{"compound": "two-monolayer pseudomorphic Re film on Ru(0001)", "method": "r²SCAN+rVV10", "remark": "the added element's arrangement is assumed", "WF [eV]": 5.31}
{"compound": "α-cristobalite SiO2(101) with 4.9 single silanols per nm²", "system": "band of the bend of OH bonded to Ga and Si (one mode per cell) at the reacting site after the step O-H* + GaMe3 → O-GaMe2* + CH4, 1.6 nm² cell", "method": "r²SCAN+rVV10", "remark": "not checked against measurements; the product may have lower forms", "infrared intensity I⊥ (per cell, field perpendicular to the surface plane) [km/mol]": 77}
{"compound": "TiSi2 deposition by thermal ALD on (111)-oriented, silicon-terminated C54 TiSi2 exposed to TiCl4 and then SiH2I2 in each cycle", "system": "doses: 10 Pa for 2 s then 100 Pa for 10 s, with 5 s purges", "method": "a mean-field microkinetic model on optB88-vdW//rev-vdW-DF2 (worse than guessing on published processes)", "remark": "this model missed its lab check; saturation is unsure, as dense layers rebuild the surface; etching; that may be false, as this functional puts deposition too far uphill", "net Si deposition per ALD cycle at 400 °C [atoms/nm²]": -0.75, "net Ti deposition per ALD cycle at 400 °C [atoms/nm²]": -0.37}
{"compound": "the reaction CHCHCHCHC* → CHCCHCHC* + H* on Al-terminated θ-CuAl2(001)", "method": "harmonic transition-state theory on optB88-vdW//rev-vdW-DF2", "remark": "the same calculation in rev-vdW-DF2 missed its lab check on barriers", "base-10 logarithm of the forward reaction rate constant in s⁻¹ at 200 °C": 7.0, "base-10 logarithm of the forward reaction rate constant in s⁻¹ at 300 °C": 8.1, "base-10 logarithm of the forward reaction rate constant in s⁻¹ at 400 °C": 8.9, "log10 of the backward rate constant in site⁻¹ s⁻¹ at 300 °C and unit coverages": 5.3}
{"compound": "ZrO2 with the monoclinic P21/c structure, Gd acceptors on 6.25% of the cation sublattice, O-site vacancies (1.56%) providing charge compensation", "system": "epitaxially strained to the (001) plane of the polar phase at -1% biaxial strain, in its own lowest-energy orientation, single Zr30Gd2O63 SQS", "method": "r²SCAN+rVV10", "remark": "not checked against measurements; 4f levels left out", "calculated band gap Eg (counting any defect levels) [eV]": 4.14}
{"compound": "Ti(OiPr)4 adsorbed on bare monoclinic ZrO2(-111)", "system": "coverage 0.56 per nm², reacted: split into TiC9H21O3 (on O and Zr) and C3H7O (on Zr), 1 Ti-O bond opened", "method": "rev-vdW-DF2//r²SCAN+rVV10", "remark": "not checked against measurements; other products may be lower", "energy change on reactive adsorption of the gas-phase molecule (negative if exothermic) [eV]": -3.18}
{"compound": "porous OSG (SiCOH) network of composition Si27C18O45H54 with three Si atoms for every two methyl groups", "system": "one Kr atom, guest in the most stable position of one cell, its centre 2.71 Å from the nearest atom of the empty glass, nearest guest–host pair Kr–H at 3.07 Å", "method": "r²SCAN on r²SCAN+rVV10 geometries", "remark": "not checked against measurements; the glass is a bond-switching model", "incorporation energy relative to the isolated gas species (negative if bound) [eV]": -0.05}
{"compound": "interstitial F in amorphous In-Ga-O with an In/Ga atomic ratio of 3/1", "system": "fluoride site at q = -1, F–In bond lengths 2.05 and 2.18 Å, Fermi level at the CBM, referenced to ½F2", "method": "r2SCAN meta-GGA", "remark": "a learned potential made the glass; not checked against measurements; one site in one model", "charged-state formation energy (q = -1) [eV]": -2.71}
{"compound": "single Cu adatom at a close-packed Cu(100) step with Sn occupying half of the edge sites in alternation", "method": "transition-state theory on PBEsol with r²SCAN+rVV10's prefactor", "remark": "the same calculation in r2SCAN+rVV10 missed its lab check on barriers; the adatom is metastable, as it's lower once it enters or rearranges the surface; the added element's arrangement is assumed", "downhill hop rate across the step edge, per path, 25 °C [s⁻¹]": 0.060, "downhill hop rate across the step edge, per path, 100 °C [s⁻¹]": 37, "downhill hop rate across the step edge, per path, 250 °C [s⁻¹]": 57000, "downhill hop rate across the step edge, per path, 400 °C [s⁻¹]": 3.3e+06}
{"compound": "Co", "space_group": "P63/mmc", "system": "(11-24) surface, unreconstructed, vicinal to (0001)", "experimental value": "Co (phase not stated): work function 5 eV (clean surface in vacuum)", "method": "LDA on rescaled PBEsol geometries", "remark": "not checked against measurements", "WF [eV]": 4.70}
{"compound": "amorphous phase of In-Ga-Zn-O with 1:1:4 cation stoichiometry", "system": "Ga atom (neighbours O at 1.85, 1.86 and 1.88 Å; H at 1.60 Å; nearest metal In at 2.97 Å; 1.6 Å from the defect) at an O vacancy holding one H (charge -1; as H on metal; the missing O was bonded to 1 In, 1 Ga and 1 Zn; nearest metals Ga at 2.0 Å, In at 2.1 Å, Zn at 2.4 Å, In at 3.2 Å and Zn at 3.5 Å)", "method": "r2SCAN meta-GGA", "remark": "such values missed their lab check; a learned potential made the glass; it may ionize in a larger cell; metals trap two of the electrons, and in HSE06 such forms are almost never as stable as charge +1", "⁷¹Ga NMR quadrupolar coupling parameter C_Q [MHz]": 12.8, "asymmetry parameter η of the electric field gradient tensor": 0.40}
{"compound": "Cs–Pt pair (neutral atoms, isolated)", "system": "lowest electronic state found, classical scattering, repulsive part of the potential, vs. center-of-mass energy", "method": "scalar-relativistic CCSD(T)", "remark": "not checked against measurements; less sure, as one determinant describes the pair poorly", "MTCS at 1000 eV [Å²]": 2.29, "MTCS at 3000 eV [Å²]": 1.28}
{"compound": "Ar–Os pair (neutral atoms, isolated)", "system": "state: lowest found, energy reference: free atoms", "method": "scalar-relativistic r²SCAN", "remark": "not checked against measurements; lacks spin-orbit coupling, which matters here", "energy relative to the separated atoms at R = 1.6 Å [eV]": 10.81, "energy relative to the separated atoms at R = 1.8 Å [eV]": 4.805, "energy relative to the separated atoms at R = 2 Å [eV]": 2.366, "energy relative to the separated atoms at R = 2.2 Å [eV]": 1.076, "energy relative to the separated atoms at R = 2.4 Å [eV]": 0.491, "energy relative to the separated atoms at R = 2.6 Å [eV]": 0.219}
{"compound": "Ni atom inserted into amorphous Si3N4", "system": "ground-state site in each structural model, averaged over models", "method": "HSE06 on r²SCAN geometries", "remark": "not checked against measurements; a learned potential made the glass; the guest binds to a flaw of the glass in some cells", "E(+2/+1) - E_VBM [eV]": 1.24, "E(+1/0) - E_VBM [eV]": 2.26}
{"compound": "Sc-doped layered hexagonal AlN (27.1% of cation sites, layers held flat)", "system": "epitaxial constraint: wurtzite-phase (0001), biaxial strain +1%, single quasirandom configuration, Al35Sc13N48", "method": "HSE06 on r²SCAN+rVV10 geometries", "remark": "this method missed its lab check", "calculated band gap Eg (counting any defect levels) [eV]": 2.79}
{"compound": "Xe–Ta pair (neutral atoms, isolated)", "system": "most stable electronic state found within the spin-unrestricted approach", "method": "scalar-relativistic r²SCAN", "expectation value of the S² operator with the atoms 0.9 Å apart": 0.76, "expectation value of the S² operator with the atoms 1 Å apart": 0.76, "expectation value of the S² operator with the atoms 1.1 Å apart": 0.76, "expectation value of the S² operator with the atoms 1.2 Å apart": 0.77, "expectation value of the S² operator with the atoms 1.3 Å apart": 0.75, "expectation value of the S² operator with the atoms 1.4 Å apart": 0.76}
{"compound": "4H-CSi", "system": "O–Al complex (O_i–Al_Si), 4H polytype, charge -1, on the Si site with 4 C at 1.88 to 1.89 Å, atom: O with 1 C at 1.42 Å, 1 Si at 1.60 Å and 1 Al at 2.20 Å, part of the defect", "method": "r²SCAN ΔSCF", "remark": "such values missed their lab check", "O 1s binding energy minus that of oxygen substituting for carbon in charge state +2 [eV]": -2.60, "initial-state contribution to the O 1s core-level shift relative to substitutional O on the C site in charge state +2 [eV]": -3.40, "final-state component of the O 1s CLS (vs. O_C with q = +2) [eV]": 0.80}
{"compound": "the gas-phase dissociative ionization e⁻ + Si(OMe)3(OAc) → Si(OMe)3 + OAc⁺ (rearranged) + 2 e⁻", "method": "ωB97M-V//ωB97X-D3(BJ)", "remark": "not checked against measurements", "0 K thermochemical threshold energy [eV]": 13.16}
{"compound": "amorphous phase of In-Ga-Zn-O with 3:1:1 cation stoichiometry", "system": "O atom (bonded to 4 In; 3.12 Å from the defect) at an O vacancy holding two H (charge 0; as two H on metals; the missing O was bonded to 3 In; nearest metals In at 2.0 Å, In at 2.2 Å, In at 2.5 Å, Zn at 2.6 Å and In at 3.6 Å)", "method": "LAK on r²SCAN geometries", "remark": "such values missed their lab check; a learned potential made the glass", "nuclear quadrupole coupling constant C_Q of ¹⁷O [MHz]": 3.63}
{"compound": "amorphous-phase GeO2", "system": "reaction Ge-O + HF → Ge-F + H-O of one molecule with one Ge-O bond, before the molecule approaches to attack Ge with 4 O neighbours, at one 1.73 Å bond chosen for a low-lying transition state, the departing O joined to 2 Ge at 130° to the bond", "method": "r²SCAN+rVV10", "remark": "a learned potential made the glass", "attacked-Ge Bader charge [e]": 2.52, "AIM charge on the departing oxygen atom [e]": -1.26}
{"compound": "O–Mo pair (neutral atoms, isolated)", "system": "state: lowest found, energy reference: free atoms", "method": "scalar-relativistic LDA", "remark": "not checked against measurements", "energy relative to the separated atoms at R = 1 Å [eV]": 31.86, "energy relative to the separated atoms at R = 1.1 Å [eV]": 14.78, "energy relative to the separated atoms at R = 1.2 Å [eV]": 4.613, "energy relative to the separated atoms at R = 1.3 Å [eV]": -1.445, "energy relative to the separated atoms at R = 1.4 Å [eV]": -4.856, "energy relative to the separated atoms at R = 1.5 Å [eV]": -6.530}
{"compound": "a free-standing (110) film of 8 cation layers cut from monoclinic (P21/c) HfO2", "system": "1×2 cell, bare", "method": "r²SCAN+rVV10", "remark": "not checked against measurements", "effective coordination number in cation layer 1 from the surface, averaged over both faces": 5.3, "effective coordination number in cation layer 2 from the surface, averaged over both faces": 6.5, "effective coordination number in cation layer 3 from the surface, averaged over both faces": 6.7, "effective coordination number in cation layer 4 from the surface, averaged over both faces": 6.7}
{"compound": "elementary step CH3CCH* → CH3CC* + H* on the Si-terminated (011) surface of MnP-type RhSi (axes b < a < c)", "method": "rev-vdW-DF2", "remark": "this method missed its lab check", "ETS − EIS, with the adsorbed reactant as initial state [eV]": 1.18, "energy of the activated complex relative to the reactant in the gas phase [eV]": -0.91}
{"compound": "clean (111) facet of Pt", "system": "tricarbonyl(trimethylenemethane)ruthenium adsorbed on a full inhibitor layer of trimethoxy(propyl)silane (bound by Si(nPr)(OMe)3 → SiC6H15O3* + ½ H2; 1.8 per nm²), less one molecule per cell,, surface cell area 1.67 nm²", "method": "transition-state theory on rev-vdW-DF2//r²SCAN+rVV10", "remark": "not checked against measurements; with estimated vibrations", "Arrhenius parameter Ea of molecular desorption at 250 °C [eV]": 3.14, "150 °C rate constant for desorption as the intact molecule, as log10(k/s⁻¹)": -18.5, "250 °C rate constant for desorption as the intact molecule, as log10(k/s⁻¹)": -11.4, "350 °C rate constant for desorption as the intact molecule, as log10(k/s⁻¹)": -6.5}